Compound	Space group	System	Functional	Remark	Result
RuAl	Pm-3m	Mn migration by the vacancy mechanism, on Ru's site, paired with a vacancy of Ru	PBEsol on r2SCAN geometries	not checked against measurements; an upper bound; activation energies built on it missed their lab check	3D migration barrier 2.36 eV; highest transition-state energy among the impurity hops, referenced to the ground-state impurity–vacancy complex 2.30 eV
gaseous Hf(OiPr)3	-	name: triisopropoxohafnium	ωB97X-D3(BJ)	-	Hf partial atomic charge (Hirshfeld) 0.63 e; Hirshfeld charge on each isopropoxo ligand -0.21 e; Hirshfeld spin density on Hf 0.94; Hirshfeld spin population on each isopropoxo ligand 0.02